* WPO5 (space group C2/c, monoclinic), Cl-for-O substitution (site 2 of 3), 1 in 20: HSE06 hybrid DFT substitution energy 3.7 eV
* Y4RuIr (space group C2/c, monoclinic), Pd-for-Ir substitution, 1 in 4: HSE06 hybrid DFT substitution energy 0.2 eV
* Y3Zr2N4 (space group P-3m1, trigonal), Nb-for-Zr substitution, 1 in 8: r2SCAN meta-GGA substitution energy 1.6 eV
* Ni3Si4 (space group R-3m), Ge substituting for Si (6-fold site), 1 in 16: DFT-LDA (remark: doubtful: it includes the strain energy of another functional's geometry) substitution energy 0.3 eV
* B13C2 (space group R-3m, rhombohedral), N-for-B substitution (next to 5 B and 1 C), 1 in 52: HSE06 hybrid DFT substitution energy -0.3 eV
* Sc2Rh5B2Ge (space group P4/mbm, tetragonal), Ta-for-Sc substitution, 1 in 8: HSE06 hybrid DFT (remark: doubtful) substitution energy 2.0 eV
* CaMgGe (space group P4/nmm), As substituting for Ge, 1 in 8: DFT-LDA (remark: doubtful: it includes the strain energy of another functional's geometry) substitution energy -0.6 eV
* YBiO3 (space group C2/c, monoclinic), Pb-for-Bi substitution, 1 in 8: GGA-PBEsol substitution energy 1.3 eV